Relaxed structures from a DFT study of Li on Al's site in GaAl3P4 (P-43m)

They can include metastable forms and reference structures, such as a clean host or a free molecule. Learned potentials proposed many of the starting structures, and made any amorphous part.

A periodic cell (Al17Ga6LiP24, charge -2), relaxed in r2SCAN:
48
Lattice="-5.4726 -5.4726 5.4726 -5.4726 5.4726 5.4726 -5.4726 0 -10.9453" pbc="T T T"
P -6.842 -1.366 -9.574
Al -8.191 0.004 -8.158
P -9.583 -1.384 -6.832
P -6.846 1.351 -6.838
Ga -5.529 0.002 -5.488
Al -8.188 2.683 -5.496
Al -8.233 -2.788 -5.448
P -9.575 -4.12 -4.107
P -6.856 -1.385 -4.086
P -9.58 1.369 -4.096
P -4.104 1.362 -4.111
Li -10.948 -2.733 -2.74
Al -5.49 -2.735 -2.727
Al -8.234 -0.018 -2.699
Al -2.737 0.012 -2.736
Al -10.948 2.726 -2.736
P -6.859 -4.107 -1.369
P -9.565 -1.359 -1.36
P -4.107 -1.366 -1.367
P -12.314 1.368 -1.375
P -6.835 1.384 -1.372
P -9.58 4.105 -1.372
Al -8.235 -2.696 -0.018
Ga -16.363 0.002 0.013
Ga -10.915 -0.024 -0.028
Ga -5.474 0.012 0.009
Al -8.218 2.744 -0.005
P -12.311 -1.383 1.36
P -6.842 -1.366 1.384
P -9.586 1.386 1.378
P -4.09 1.366 1.371
P -6.839 4.108 1.367
Al -10.943 -2.733 2.718
Al -13.703 0.005 2.686
Al -8.211 0.019 2.737
Al -5.458 2.739 2.728
Al -5.48 -2.733 2.755
P -6.845 -4.111 4.113
P -9.579 -1.368 4.089
P -6.835 1.386 4.094
P -4.088 4.088 4.087
Al -8.186 -2.696 5.491
Ga -10.946 0.012 5.462
Ga -5.504 -0.023 5.499
Al -8.203 2.743 5.478
P -6.853 -1.359 6.83
P -9.586 1.384 6.846
Al -8.185 -0.018 8.171

A periodic cell (Al17Ga6LiP24), relaxed in r2SCAN with forces of up to 0.12 eV/Å left:
48
Lattice="-5.4726 -5.4726 5.4726 -5.4726 5.4726 5.4726 -5.4726 0 -10.9453" pbc="T T T"
P -6.84 -1.333 -9.569
P -9.566 -1.358 -6.839
P -6.947 1.375 -6.731
Al -8.14 -2.722 -5.522
Ga -5.471 0.039 -5.471
Al -8.274 2.761 -5.428
P -9.472 -4.092 -4.209
P -6.823 -1.367 -4.099
P -9.616 1.34 -4.07
Al -5.493 2.728 -2.756
Li -10.947 -2.834 -2.75
Al -8.221 -0.033 -2.726
Al -2.735 -0.012 -2.736
Al -10.947 2.767 -2.738
P -6.827 -4.096 -1.35
P -4.1 -1.373 -1.356
P -12.275 1.338 -1.408
P -6.853 1.363 -1.38
P -9.581 4.137 -1.376
P -9.511 -1.403 -1.306
Al -8.172 -2.735 0.041
Ga -10.928 -0.042 -0.021
Ga -5.485 -0.003 -0.003
Al -8.218 2.743 -0.019
P -9.563 -4.104 1.381
P -12.328 -1.355 1.37
P -6.819 -1.367 1.402
P -9.571 1.369 1.364
P -4.121 1.375 1.352
P -6.846 4.096 1.357
Al -13.678 0.044 2.739
Al -8.214 -0.005 2.738
Al -2.74 0.043 2.735
Al -10.935 2.734 2.743
Al -5.487 2.733 2.733
Al -5.459 -2.74 2.757
P -6.858 -4.102 4.096
P -9.609 -1.37 4.075
P -6.852 1.369 4.11
P -4.124 4.107 4.096
Al -8.25 -2.735 5.434
Ga -5.473 -5.429 5.473
Ga -10.937 0.001 5.479
Ga -5.493 -0.043 5.49
Al -8.204 2.743 5.494
P -6.911 -1.399 6.778
P -9.57 1.369 6.857
Al -8.2 -0.03 8.192

A periodic cell (Al17Ga6LiP24, atomic moments summing to 1 μB), relaxed in r2SCAN with forces of up to 0.14 eV/Å left:
48
Lattice="-5.4726 -5.4726 5.4726 -5.4726 5.4726 5.4726 -5.4726 0 -10.9453" pbc="T T T"
P -6.844 -1.353 -9.57
Al -8.219 0.003 -8.196
P -6.923 1.349 -6.79
Al -8.197 -2.756 -5.479
Ga -10.929 -0.015 -5.464
Ga -5.476 0.016 -5.496
Al -8.229 2.734 -5.463
Ga -10.929 -5.446 -5.447
P -9.514 -4.105 -4.132
P -6.832 -1.377 -4.116
P -9.592 1.374 -4.091
P -4.099 1.357 -4.104
Al -8.189 0.009 -2.768
Li -10.951 -2.796 -2.738
Al -2.734 -0.008 -2.736
Al -5.461 2.726 -2.743
Al -10.947 2.753 -2.737
P -4.104 -1.377 -1.374
P -12.301 1.376 -1.386
P -6.841 1.372 -1.373
P -9.57 4.117 -1.382
P -9.49 -1.301 -1.308
Al -8.195 -2.768 0.002
Ga -10.968 -0.008 -0.007
Ga -5.476 -0.006 -0.007
Al -8.213 2.746 -0.013
P -12.308 -1.386 1.373
P -6.848 -1.364 1.369
P -9.57 1.37 1.361
P -4.119 1.356 1.37
P -6.839 4.095 1.372
Al -5.489 -2.743 2.741
Al -13.676 0.01 2.711
Al -8.212 0.002 2.737
Al -10.947 2.732 2.732
Al -5.473 2.73 2.741
P -6.845 -4.111 4.108
P -9.576 -1.369 4.102
P -4.111 -1.388 4.103
P -12.302 1.356 4.099
P -6.849 1.366 4.114
P -4.117 4.1 4.11
Al -8.223 -2.762 5.473
Ga -10.944 -0.003 5.475
Al -8.206 2.746 5.485
P -6.931 -1.306 6.793
P -9.583 1.379 6.844
Al -8.233 0.014 8.231

A periodic cell (Al17Ga6LiP24, charge +2), relaxed in r2SCAN with forces of up to 0.14 eV/Å left:
48
Lattice="-5.4726 -5.4726 5.4726 -5.4726 5.4726 5.4726 -5.4726 0 -10.9453" pbc="T T T"
P -6.775 1.436 -6.916
Al -8.272 -2.745 -5.577
Al -8.282 2.805 -5.575
Ga -5.54 -0.062 -5.401
P -6.935 -1.398 -4.151
P -9.649 1.396 -4.165
P -9.632 -4.061 -4.05
P -11 -2.686 -2.816
Al -5.513 -2.708 -2.776
Al -8.28 0.013 -2.811
Al -11.029 2.782 -2.791
Al -5.524 2.757 -2.758
Al -2.755 0.12 -2.692
P -12.426 1.297 -1.554
P -6.927 -4.054 -1.414
P -9.643 -1.44 -1.444
P -4.169 -1.287 -1.421
P -6.933 1.399 -1.415
P -9.626 4.136 -1.416
Li -9.605 -4.099 -1.339
Ga -11.046 0.029 -0.12
Ga -5.477 0.121 -0.044
Al -8.259 2.79 -0.013
Al -8.133 -2.625 0.075
P -9.6 -4.049 1.339
P -12.336 -1.381 1.267
P -1.427 -1.317 1.311
P -9.671 1.387 1.271
P -4.117 1.52 1.35
P -6.829 -1.235 1.375
P -6.921 4.186 1.37
Al -2.772 0.086 2.643
Al -5.515 -2.687 2.725
Al -13.63 -0.07 2.652
Al -8.329 0.05 2.682
Al -5.545 2.806 2.721
P -6.99 1.449 4.045
P -9.671 -1.301 4.067
P -4.144 -1.296 4.07
P -6.925 -3.884 4.201
Ga -5.537 0.156 5.309
Ga -5.564 -5.383 5.422
Ga -11.038 0.052 5.434
Al -8.32 2.818 5.443
Al -8.222 -2.348 5.633
P -9.676 1.43 6.778
Al -8.254 -0.131 7.849
P -9.621 -1.278 9.5

A periodic cell (Al17Ga6LiP24, charge +4), relaxed in r2SCAN with forces of up to 0.12 eV/Å left:
48
Lattice="-5.4726 -5.4726 5.4726 -5.4726 5.4726 5.4726 -5.4726 0 -10.9453" pbc="T T T"
P -6.784 1.464 -6.932
Al -8.258 -2.655 -5.468
Al -8.215 2.818 -5.532
Ga -5.537 -0.049 -5.408
P -6.899 -1.351 -4.102
P -9.595 1.433 -4.135
P -9.669 -4.008 -4.039
Al -5.497 -2.722 -2.769
P -11.055 -2.633 -2.835
Al -8.261 0.019 -2.786
Al -2.782 0.031 -2.787
Al -5.548 2.749 -2.781
Al -11 2.82 -2.786
P -9.672 -1.427 -1.467
Li -9.646 -4.105 -1.372
P -6.907 -4.058 -1.406
P -4.149 -1.317 -1.417
P -12.347 1.429 -1.386
P -6.919 1.394 -1.41
P -9.619 4.159 -1.415
Ga -10.996 0.015 -0.061
Ga -5.519 0.049 -0.073
Al -8.163 -2.651 0.047
Ga -0.1 0.07 0.02
Al -8.267 2.768 -0.044
P -9.612 -4.049 1.329
P -12.327 -1.343 1.292
P -6.864 -1.261 1.346
P -1.422 -1.33 1.325
P -9.636 1.386 1.293
P -6.919 4.146 1.317
P -4.168 1.427 1.373
Al -2.728 0.069 2.646
Al -5.525 -2.647 2.669
Al -13.635 -0.04 2.666
Al -8.277 0.051 2.671
Al -5.563 2.831 2.68
P -9.666 -1.286 4.039
P -4.103 -1.317 4.042
P -6.94 1.436 4.05
P -6.85 -4.042 4.054
P -4.186 4.151 4.109
Ga -5.251 0.342 5.139
Al -8.537 -2.937 5.164
Ga -11.051 0.025 5.443
Al -8.265 2.819 5.433
P -9.655 1.432 6.753
Al -8.554 0.335 8.438

A periodic cell (Al17Ga6LiP24, charge -1, atomic moments summing to 0.5 μB), relaxed in r2SCAN with forces of up to 0.11 eV/Å left:
48
Lattice="-5.4726 -5.4726 5.4726 -5.4726 5.4726 5.4726 -5.4726 0 -10.9453" pbc="T T T"
Al -8.197 0.026 -8.172
P -6.856 1.363 -6.817
Ga -10.947 -5.46 -5.467
Al -8.188 -2.738 -5.491
Ga -5.514 0.011 -5.488
Al -8.214 2.686 -5.485
P -9.486 -4.144 -4.164
P -6.831 -1.385 -4.096
P -9.599 1.358 -4.1
P -4.105 1.355 -4.106
Li -10.973 -2.752 -2.746
Al -8.214 -0.012 -2.744
Al -2.739 -0.004 -2.738
Al -10.947 2.731 -2.742
P -15.04 -1.371 -1.374
P -4.107 -1.376 -1.37
P -12.309 1.35 -1.39
P -6.84 1.371 -1.38
P -9.584 4.104 -1.371
P -9.501 -1.367 -1.338
Al -8.199 -2.742 0.014
Ga -10.942 -0.043 -0.034
Ga -5.473 0.005 0.004
Al -8.214 2.736 -0.013
P -12.328 -1.386 1.354
P -6.834 -1.372 1.384
P -1.376 -1.361 1.377
P -9.579 1.361 1.358
P -4.096 1.373 1.362
P -6.841 4.1 1.362
Al -10.948 -2.738 2.715
Al -13.674 -0.005 2.736
Al -8.211 0.002 2.736
Al -10.949 2.722 2.738
Al -5.466 2.74 2.731
Al -5.467 -2.741 2.753
P -6.855 -4.105 4.101
P -9.588 -1.377 4.082
P -4.108 -1.371 4.103
P -12.308 1.359 4.114
P -6.844 1.384 4.089
Al -8.201 -2.7 5.477
Ga -10.934 -0.004 5.469
Ga -5.516 -0.026 5.483
Al -8.207 2.737 5.478
P -6.851 -1.379 6.816
P -9.581 1.373 6.847
Al -8.188 -0.031 8.163

A periodic cell (Al17Ga6LiP24, charge +1, atomic moments summing to 1.5 μB), relaxed in r2SCAN:
48
Lattice="-5.4726 -5.4726 5.4726 -5.4726 5.4726 5.4726 -5.4726 0 -10.9453" pbc="T T T"
P -6.971 1.233 -6.705
Al -8.193 -2.706 -5.49
Ga -10.935 0.016 -5.48
Ga -5.422 -0.02 -5.442
Al -8.236 2.771 -5.441
P -9.486 -4.2 -4.206
P -6.843 -1.37 -4.091
P -9.587 1.374 -4.094
Li -10.981 -2.827 -2.713
Al -13.685 0.021 -2.725
Al -8.201 0.018 -2.746
Al -2.734 -0.004 -2.739
Al -10.949 2.749 -2.733
P -6.831 -4.1 -1.361
P -4.103 -1.364 -1.373
P -12.31 1.379 -1.368
P -6.837 1.376 -1.368
P -9.569 4.097 -1.365
P -9.53 -1.314 -1.327
Al -8.204 -2.746 0
Ga -10.952 0.012 -0.001
Ga -5.476 -0.003 -0.008
Ga -0.043 -0.01 -0.026
Al -8.198 2.737 0.001
P -9.567 -4.094 1.379
P -12.302 -1.362 1.372
P -6.845 -1.357 1.366
P -9.569 1.381 1.369
P -4.115 1.376 1.361
P -6.838 4.108 1.368
Al -10.938 -2.736 2.744
Al -5.48 -2.739 2.721
Al -8.208 0.007 2.732
Al -2.766 -0.019 2.694
Al -10.939 2.732 2.745
Al -5.48 2.739 2.73
Al -13.663 -0.008 2.77
P -6.847 -4.094 4.09
P -9.571 -1.357 4.098
P -4.12 -1.369 4.102
P -6.848 1.378 4.099
Al -8.213 -2.748 5.464
Ga -10.939 -0.004 5.474
Al -8.215 2.738 5.467
P -6.892 -1.305 6.784
P -9.576 1.375 6.834
P -6.846 4.098 6.837
P -9.573 -1.366 9.568

A periodic cell (Al17Ga6LiP24, charge +3, atomic moments summing to 0.3 μB), relaxed in r2SCAN:
48
Lattice="-5.4726 -5.4726 5.4726 -5.4726 5.4726 5.4726 -5.4726 0 -10.9453" pbc="T T T"
P -9.516 -1.449 -6.864
P -6.77 1.421 -6.92
Al -8.083 -2.784 -5.549
Ga -10.892 -0.095 -5.509
Ga -5.383 -0.015 -5.542
Al -8.249 2.627 -5.412
P -6.781 -1.403 -4.184
P -9.573 1.261 -4.115
P -4.054 1.318 -4.148
P -12.275 4.047 -4.116
P -12.243 -1.476 -4.046
P -10.861 -2.854 -2.836
Al -8.162 -0.082 -2.807
Al -2.691 -0.054 -2.793
Al -10.888 2.687 -2.777
Al -5.412 2.655 -2.757
P -9.618 -1.485 -1.473
P -9.528 4.101 -1.47
P -14.957 -1.44 -1.432
Li -12.236 -1.376 -1.385
P -4.05 -1.398 -1.423
P -12.258 1.285 -1.426
P -6.825 1.295 -1.425
Al -8.18 -2.831 -0.059
Ga -5.444 -0.062 -0.063
Al -8.132 2.725 -0.075
Ga -10.815 0.04 0.04
P -12.239 -1.435 1.292
P -6.827 -1.42 1.284
P -4.084 1.289 1.328
P -9.468 1.367 1.34
P -6.785 4.067 1.326
Al -5.435 -2.755 2.654
Al -13.524 -0.086 2.698
Al -8.146 -0.065 2.699
Al -2.702 -0.029 2.683
Al -5.449 2.649 2.677
Al -10.877 2.722 2.676
P -12.264 1.351 4.017
P -6.79 -4.111 4.051
P -9.51 -1.43 4.072
P -6.788 1.287 4.092
Ga -5.629 5.213 5.206
Ga -10.912 -0.071 5.392
Al -8.167 2.697 5.392
Al -8.187 -2.829 5.466
P -9.576 1.359 6.73
Al -8.261 0.053 8.093

A periodic cell (Al17Ga6LiP24, atomic moments summing to 1 μB), relaxed in r2SCAN with forces of up to 0.15 eV/Å left:
48
Lattice="-5.4726 -5.4726 5.4726 -5.4726 5.4726 5.4726 -5.4726 0 -10.9453" pbc="T T T"
Al -8.207 -0.028 -8.166
P -9.583 -1.416 -6.813
P -6.907 1.333 -6.78
P -9.588 4.047 -6.81
Al -8.201 -2.79 -5.459
Ga -10.93 -0.034 -5.454
Ga -5.494 -0.017 -5.463
Al -8.227 2.688 -5.434
Ga -10.922 5.452 -5.431
P -9.51 -4.149 -4.129
P -6.844 -1.417 -4.082
P -9.596 1.335 -4.061
P -4.093 1.305 -4.079
P -12.316 4.085 -4.074
Li -10.923 -2.835 -2.709
Al -2.731 -0.056 -2.708
Al -13.719 -0.018 -2.676
Al -8.184 -0.018 -2.74
Al -10.949 2.717 -2.709
Al -5.456 2.689 -2.733
P -12.299 1.338 -1.358
P -4.102 -1.417 -1.34
P -6.832 1.346 -1.349
P -9.584 4.084 -1.344
P -9.472 -1.289 -1.218
Al -8.19 -2.814 0.044
Ga -5.476 -0.04 0.016
Al -8.218 2.708 0.01
Ga -10.993 -0.021 0.056
P -12.319 -1.42 1.407
P -6.839 -1.407 1.396
P -9.573 1.346 1.404
P -4.112 1.315 1.392
P -6.84 4.059 1.385
Al -13.695 -0.027 2.738
Al -5.484 -2.778 2.78
Al -8.211 -0.04 2.758
Al -10.956 2.703 2.772
Al -5.47 2.695 2.753
P -6.845 -4.156 4.131
P -9.578 -1.411 4.118
P -12.312 1.316 4.126
P -6.856 1.34 4.124
Al -8.223 -2.802 5.489
Ga -10.938 -0.041 5.494
Al -8.205 2.706 5.515
P -6.951 -1.313 6.794
P -9.589 1.342 6.872

A periodic cell (Al35Ga12LiP48, charge -2), relaxed in r2SCAN:
96
Lattice="5.4726 10.9453 5.4726 5.4726 5.4726 -10.9453 -5.4726 10.9453 -5.4726" pbc="T T T"
Al 2.737 10.939 -13.676
Al 0.002 13.694 -13.681
Al 2.714 21.86 -13.641
P 1.366 15.06 -12.316
P 4.084 17.783 -12.32
Al 2.723 13.682 -10.959
Ga -0.055 16.432 -10.969
Al 2.708 19.195 -10.972
Al 2.766 8.246 -10.918
Ga 0.015 10.943 -10.946
Ga 5.422 10.915 -10.923
Al -2.734 13.676 -10.939
Ga 5.464 21.892 -10.945
P 4.101 9.575 -9.578
P 1.373 12.32 -9.575
P -1.372 15.032 -9.559
P 4.103 15.041 -9.58
P 1.368 17.782 -9.591
P 6.839 17.772 -9.568
P 4.109 20.513 -9.57
P 6.842 23.256 -9.573
Al 2.759 10.911 -8.252
Al 2.756 5.475 -8.158
Al 0.023 8.197 -8.21
Li 5.475 8.189 -8.209
Al -2.721 10.934 -8.208
Al -0.001 13.666 -8.219
Al 5.472 13.662 -8.21
Al 2.724 16.413 -8.224
Al -0.001 19.144 -8.227
Al 5.474 19.157 -8.209
Al 2.738 21.887 -8.213
P -1.353 12.311 -6.856
P 4.105 17.773 -6.854
P 4.082 6.827 -6.834
P 1.381 9.566 -6.841
P 6.845 9.583 -6.839
P 4.1 12.301 -6.847
P 1.369 15.036 -6.849
P 6.842 15.039 -6.842
P 9.575 17.777 -6.83
P 1.367 20.514 -6.844
P 6.839 20.509 -6.85
P 4.106 23.256 -6.845
Ga 0.01 5.472 -5.459
Al -2.73 8.203 -5.473
Al 2.754 8.154 -5.49
Ga 0.003 10.928 -5.485
Ga 5.517 10.919 -5.495
Ga -5.416 10.956 -5.452
Al -2.754 13.626 -5.456
Al 2.739 13.662 -5.482
Al 8.223 13.682 -5.459
Ga -0.009 16.398 -5.476
Ga 5.484 16.417 -5.462
Al 2.744 19.143 -5.481
P 1.367 6.838 -4.078
P -1.352 9.558 -4.106
P 4.102 9.568 -4.115
P -4.086 12.298 -4.116
P 1.368 12.308 -4.1
P 6.841 12.324 -4.091
P -1.379 15.041 -4.108
P 4.1 15.036 -4.104
P 9.58 15.058 -4.103
P 1.371 17.778 -4.115
P 6.861 17.776 -4.101
P 4.112 20.507 -4.109
Al -2.756 10.952 -2.787
Al 0 2.724 -2.716
Al 2.724 5.447 -2.728
Al -0.009 8.193 -2.737
Al 2.737 10.921 -2.746
Al -0.018 13.671 -2.739
Al 5.472 13.672 -2.727
Al 2.735 16.408 -2.738
Al 0.012 19.145 -2.738
P 1.366 4.092 -1.355
P -1.378 6.85 -1.377
P 4.101 6.837 -1.376
P 1.364 9.565 -1.371
P 4.086 12.309 -1.373
P 1.365 15.039 -1.371
P 6.823 15.028 -1.359
P -1.365 17.797 -1.38
P 4.105 17.779 -1.375
P 1.382 20.502 -1.39
Al 2.725 8.19 0.003
Ga -0.013 10.946 -0.013
Ga 5.469 10.942 -0.001
Al 2.728 13.672 0.009
P 1.367 6.826 1.369
P 4.104 9.563 1.364
P 6.843 12.305 1.373
P 4.104 15.037 1.372
Al 2.749 10.938 2.748

A periodic cell (Al35Ga12LiP48, atomic moments summing to 1 μB), relaxed in r2SCAN with forces of up to 0.11 eV/Å left:
96
Lattice="5.4726 10.9453 5.4726 5.4726 5.4726 -10.9453 -5.4726 10.9453 -5.4726" pbc="T T T"
Al -0.003 13.691 -13.685
P 1.368 15.05 -12.314
Ga -0.004 10.956 -10.954
Al 2.731 13.683 -10.95
Ga 5.472 5.498 -10.936
Al 2.751 8.265 -10.926
Ga 5.427 10.93 -10.92
Ga 0 16.418 -10.94
Al 2.755 19.154 -10.926
P 4.104 9.566 -9.566
P 1.363 12.319 -9.579
P 6.832 12.311 -9.574
P -1.38 15.038 -9.562
P 4.103 15.049 -9.579
P 1.372 17.783 -9.568
P 4.122 20.528 -9.558
Al 2.751 10.928 -8.258
Al -0.001 8.213 -8.211
Li 5.473 8.205 -8.226
Al 8.198 10.936 -8.214
Al 0.003 13.682 -8.21
Al 5.474 13.684 -8.208
Al 2.739 16.415 -8.208
Al 5.485 19.159 -8.199
Al 2.73 21.89 -8.212
P 1.368 9.584 -6.854
P 4.098 12.313 -6.86
P 4.094 23.271 -6.852
P 4.058 6.781 -6.778
P 6.913 9.609 -6.77
P -1.374 12.313 -6.846
P 1.369 15.05 -6.844
P 6.842 15.056 -6.843
P 4.103 17.792 -6.846
P 9.572 17.804 -6.836
P 1.364 20.52 -6.848
P 6.84 20.533 -6.846
Al -2.736 8.216 -5.473
Al 2.733 8.225 -5.481
Ga 0.003 10.949 -5.478
Ga 5.463 10.94 -5.492
Al -2.743 13.693 -5.47
Al 2.738 13.676 -5.484
Al 8.206 13.685 -5.48
Ga -0.002 16.419 -5.473
Ga 5.477 16.429 -5.473
Al 2.736 19.158 -5.477
P 1.365 6.837 -4.104
P -1.349 9.565 -4.109
P 4.104 9.578 -4.106
P -4.04 12.264 -4.132
P 1.375 12.314 -4.106
P 6.841 12.319 -4.108
P -1.364 15.05 -4.102
P 4.102 15.051 -4.115
P 9.574 15.053 -4.111
P 1.374 17.788 -4.107
P 6.843 17.802 -4.11
P 4.103 20.526 -4.11
Al 8.206 16.428 -2.75
Al 0.002 2.739 -2.731
Al -2.737 5.48 -2.738
Al 2.73 5.473 -2.73
Al 0.003 8.209 -2.728
Al 5.469 8.204 -2.739
Al -2.723 10.939 -2.738
Al 2.737 10.942 -2.738
Al 0.004 13.68 -2.737
Al 5.46 13.681 -2.745
Al 2.733 16.413 -2.739
Al 0 19.154 -2.742
Al 2.733 21.894 -2.743
P 1.355 4.112 -1.36
P -1.373 6.846 -1.372
P 4.097 6.844 -1.367
P 1.372 9.578 -1.364
P -1.362 12.315 -1.368
P 4.098 12.318 -1.37
P 1.368 15.05 -1.367
P 6.829 15.05 -1.376
P -1.37 17.79 -1.371
P 4.096 17.79 -1.379
P 1.368 20.523 -1.374
Al 2.73 8.204 0.009
Ga 0.003 10.949 0.005
Ga 5.47 10.945 -0.004
Al 2.737 13.685 0.004
Al 8.202 13.687 -0.006
Ga 0 16.424 0.001
Ga 5.464 16.425 -0.004
P 4.101 9.579 1.372
P 1.375 12.317 1.374
P 6.836 12.317 1.364
P 4.105 15.052 1.371
P 1.369 17.798 1.368
Al 2.744 10.953 2.745

A periodic cell (Al35Ga12LiP48, charge +2), relaxed in r2SCAN:
96
Lattice="5.4726 10.9453 5.4726 5.4726 5.4726 -10.9453 -5.4726 10.9453 -5.4726" pbc="T T T"
P 1.369 17.789 -14.929
P 1.374 15.054 -12.322
P 4.066 23.23 -12.332
Li 1.407 17.709 -12.234
Ga 5.394 11.001 -10.994
Ga 5.416 5.513 -10.931
Al 2.731 13.692 -10.934
Al 2.79 8.516 -10.787
Ga -0.044 16.301 -10.818
Al 2.873 19.18 -10.822
P 1.345 12.319 -9.608
P 6.797 12.265 -9.567
P 4.116 15.038 -9.573
P 1.393 17.771 -9.565
P -1.431 14.994 -9.508
P 4.166 20.58 -9.525
Al 2.797 10.784 -8.532
P 5.476 8.215 -8.222
Al 0.006 13.646 -8.171
Al 5.474 13.671 -8.195
Al 2.771 16.397 -8.185
Al 0.003 19.154 -8.2
Al 5.506 19.151 -8.174
Al 2.705 21.904 -8.207
Al 5.453 24.634 -8.226
Al 8.216 16.482 -8.141
P 4.078 12.192 -6.989
P 4.226 6.857 -6.866
P 1.435 9.575 -6.948
P 4.064 23.296 -6.86
P 6.843 9.435 -6.849
P -1.406 12.304 -6.815
P 1.381 15.034 -6.845
P 6.844 15.06 -6.841
P 4.111 17.802 -6.831
P 1.363 20.521 -6.838
P 6.835 20.574 -6.836
P 9.54 17.931 -6.724
Al 2.763 8.251 -5.51
Ga 5.423 10.916 -5.522
Ga 0.082 10.96 -5.542
Al 2.773 13.622 -5.541
Al 8.192 13.669 -5.491
Ga 0.028 16.422 -5.47
Ga 5.515 16.456 -5.47
Al 2.735 19.163 -5.463
Ga 5.428 21.925 -5.503
Al -2.742 13.71 -5.437
P 1.412 6.832 -4.152
P -1.28 9.524 -4.193
P 6.822 12.279 -4.156
P 4.125 15.035 -4.16
P 4.111 9.567 -4.105
P 1.402 12.305 -4.118
P -1.341 15.039 -4.106
P 9.56 15.047 -4.121
P 1.368 17.8 -4.091
P 6.899 17.881 -4.112
P 4.097 20.541 -4.107
Al 0.061 8.197 -2.757
Al -2.594 10.818 -2.787
Al 5.483 13.684 -2.772
Al -2.745 16.367 -2.772
Al 2.739 16.386 -2.775
Al 8.222 16.449 -2.789
Al 2.709 5.493 -2.689
Al 2.755 10.946 -2.729
Al 0.024 13.664 -2.746
Al -0.021 19.159 -2.727
Al 5.459 19.152 -2.746
Al 2.715 21.893 -2.746
P 4.109 6.845 -1.351
P -1.407 6.879 -1.418
P 1.386 9.569 -1.363
P -1.36 12.291 -1.36
P 4.119 12.329 -1.38
P 1.375 15.039 -1.379
P 6.854 15.09 -1.4
P 4.084 17.777 -1.405
P 1.309 4.097 -1.32
P 1.338 20.563 -1.349
Al 2.734 8.205 0.029
Ga 0.033 10.926 0.031
Ga 5.454 10.939 0.003
Al 2.749 13.685 -0.005
Al 8.159 13.685 -0.013
Ga 0.021 16.437 -0.032
Ga 5.459 16.427 -0.024
Al 2.723 19.15 -0.043
P 1.361 17.818 1.347
P 4.079 9.604 1.412
P 1.386 12.33 1.381
P 6.812 12.321 1.374
P 4.105 15.065 1.361
Al 5.444 13.684 2.742
Al 2.709 16.428 2.699

A periodic cell (Al35Ga12LiP48, charge +4), relaxed in r2SCAN:
96
Lattice="5.4726 10.9453 5.4726 5.4726 5.4726 -10.9453 -5.4726 10.9453 -5.4726" pbc="T T T"
P 1.321 17.822 -14.935
Al 0.004 13.673 -13.678
P 1.378 15.059 -12.307
Li 1.355 17.739 -12.266
P 4.09 17.782 -12.306
P 4.073 23.229 -12.32
Al 2.759 13.718 -10.919
Ga -0.034 16.323 -10.83
Al 2.845 19.191 -10.837
P 1.333 12.339 -9.607
P 4.11 15.073 -9.571
P 1.381 17.786 -9.572
P 6.862 12.334 -9.536
P -1.426 15.011 -9.543
P 4.141 20.589 -9.54
P 5.419 8.264 -8.255
Al -0.025 13.699 -8.161
Al 5.468 13.726 -8.211
Al 2.752 16.421 -8.185
Al 5.462 19.144 -8.218
Al 0.01 19.159 -8.191
Al 2.715 21.901 -8.187
Al 2.449 11.242 -7.924
P 4.208 6.885 -6.888
P 6.799 9.462 -6.874
P 6.816 20.578 -6.853
P 1.355 9.549 -6.835
P -1.411 12.324 -6.807
P 4.143 12.329 -6.824
P 1.375 15.055 -6.834
P 6.848 15.053 -6.835
P 4.103 17.805 -6.826
P 1.363 20.527 -6.831
P 4.097 23.273 -6.845
Al 7.906 18.877 -5.763
Al 2.781 8.243 -5.466
Ga 5.451 10.905 -5.452
Ga 0.003 10.99 -5.453
Al 8.197 13.658 -5.485
Ga 0.023 16.437 -5.459
Ga 5.449 16.396 -5.484
Al 2.715 19.157 -5.464
Ga 5.404 21.885 -5.458
Al -2.734 13.718 -5.415
Al 2.733 13.706 -5.439
Ga 10.911 16.398 -5.43
P -1.334 9.541 -4.168
P 1.4 6.846 -4.138
P 4.107 9.576 -4.078
P 1.381 12.318 -4.083
P 6.839 12.289 -4.127
P 9.569 15.018 -4.102
P -1.341 15.053 -4.1
P 4.114 15.052 -4.093
P 1.365 17.804 -4.081
P 6.828 17.785 -4.064
P 4.064 20.537 -4.09
Al 0.048 8.235 -2.765
Al -2.628 10.849 -2.769
Al -2.727 16.369 -2.756
Al 8.244 16.406 -2.766
Al 5.424 19.173 -2.752
Al 2.754 5.508 -2.733
Al 2.75 10.959 -2.712
Al 0.009 13.685 -2.723
Al 5.491 13.681 -2.748
Al 2.73 16.416 -2.742
Al -0.017 19.152 -2.715
Al 2.704 21.908 -2.723
P 1.372 4.082 -1.375
P 4.117 6.846 -1.358
P -1.396 6.874 -1.403
P 1.373 9.586 -1.359
P 4.12 12.335 -1.371
P 1.373 15.051 -1.371
P 6.867 15.076 -1.382
P 4.095 17.794 -1.385
P 1.352 20.547 -1.341
Ga 0.284 5.779 -0.282
Al 2.772 8.239 -0.003
Ga 0.02 10.954 0.017
Ga 5.465 10.953 -0.003
Al 2.741 13.685 -0.013
Al 8.18 13.666 -0.017
Ga 0.023 16.434 -0.02
Ga 5.479 16.435 -0.031
Al 2.716 19.138 -0.024
P 4.112 15.069 1.335
P 4.119 9.581 1.378
P 1.385 12.328 1.378
P 6.825 12.326 1.372
P 1.371 17.795 1.371
Al 2.734 10.924 2.72
Al 5.45 13.704 2.693
Al 2.747 16.409 2.69
P 4.136 12.314 4.1
